Calculated properties

formula  symmetry  system  method  result  observed
Mg₄KAs₂P  R3̄m, No. 166  -  HSE06 hybrid DFT  calculated energy gap 1.52 eV  -
Bi₂Mg₂LiCs  P4/nmm, No. 129  -  HSEsol  V/N 31.2 A^3/atom  -
CoFe2S6  P-1  -  r²SCAN+rVV10  V/N 13.6 A^3/atom  -
SnCu₃  Pm3̄m, No. 221  -  r2SCAN meta-GGA  mass density 9.15 g/cm³; E_compound − E_competing phases 74 meV per atom; cohesive energy (E_coh) 3.66 eV per atom; DOS at the Fermi level 0.27 per eV per atom  SnCu3 (orthorhombic Cu3Ti type, Pmmn): density 8.9 g/cm³
MnF₂·2H₂O  Imm2, No. 44  -  r²SCAN+rVV10  site magnetic moment (max.) 4.13 μ_B; saturation magnetic polarisation J_s 0.00 T; lowest energy among non-FM spin configurations, referenced to FM -32 meV per magnetic atom  -
Cu3Au-type Ni₃Mn  -  -  r2SCAN meta-GGA  formation enthalpy -0.20 eV per atom  -
Rh₄Mn₃Hf  R3̄m, No. 166  -  r2SCAN meta-GGA  mass density 10.59 g/cm³; cohesive energy (E_coh) 5.39 eV per atom; DOS at the Fermi level 0.295 per eV per atom  -
B2 MgSc  -  -  r2SCAN meta-GGA  bulk modulus 52 GPa  -
Mg₂Ca  P6/mmm, No. 191  nonmagnetic calculation  DFT (PBE)  mass density 1.69 g/cm³; cohesive energy (E_coh) 1.68 eV per atom; DOS at the Fermi level 0.82 per eV per atom  -
TcLi₃O₄  Cmmm, No. 65  -  r2SCAN meta-GGA  V/N 8.7 A^3/atom  -
NaNi2TeO6  Ama2  -  r²SCAN+rVV10  magnetic moment 0.00 μB per atom  -
Bi₄Au₃La₃  I4̄3d, No. 220  -  r²SCAN+rVV10  V/N 27.6 A^3/atom  -
NSe₂Br₃  Fmm2, No. 42  -  r²SCAN+D4  V/N 29.5 A^3/atom  -
aluminium oxyiodide (AlOI)  Pca2₁, No. 29  -  G0W0 with spin-orbit coupling  calculated energy gap 4.00 eV  -
MnTcAs  Pnma, No. 62  -  r2SCAN meta-GGA  magnetic moment 0.00 μB per atom  -
FeCuAc₂O₆  R3̄, No. 148  -  r2SCAN meta-GGA  V/N 12.2 A^3/atom  -
chalcopyrite copper gallium disulfide  -  -  r²SCAN+rVV10  magnetic moment 0.00 μB per atom  -
spinel magnesium manganite  I4₁/amd, No. 141  element: Mg  r²SCAN+U  energy above hull after full Mg removal 67 meV per atom  -
LaFeNi2  C2/m  -  r2SCAN meta-GGA  site magnetic moment (max.) 2.82 μ_B; saturation magnetic polarisation J_s 0.52 T; Fermi-level spin polarization magnitude 32 %; lowest energy among non-FM spin configurations, referenced to FM 40 meV per magnetic atom  -
NiCs₂Br₆  Fm3̄m, No. 225  -  HSE06 hybrid DFT  calculated energy gap 1.20 eV  -
SnTiPb₂O₆  P4mm, No. 99  -  HSE06 hybrid DFT  magnetic moment 0.00 μB per atom  -
Be₃CuNa₂P₃  Cm, No. 8  -  r²SCAN+rVV10  formation enthalpy -0.41 eV per atom  -
Tl₄CsBrF₄  Cmmm, No. 65  gap: HSE06, wavelength: 589, thickness: 500  an independent-particle absorption spectrum (r²SCAN+rVV10, shifted to HSE06's gap)  calculated offset of the absorption edge above E_g 0.05 eV; difference in optical absorption threshold between polarizations 0.40 eV; absorption coefficient at 589 nm 0.00 per μm; photovoltaic efficiency limit for an absorber thickness of 500 nm 0.6 %; RI at 589 nm 2.05; optical birefringence at 589 nm 0.054  -
nickel(II) titanate (NiTiO₃)  R3c, No. 161  -  r2SCAN meta-GGA  mass density 5.14 g/cm³; E_compound − E_competing phases -4 meV per atom; cohesive energy (E_coh) 6.04 eV per atom  NiTiO3 (hexagonal, R-3): density 5 g/cm³ (298 K)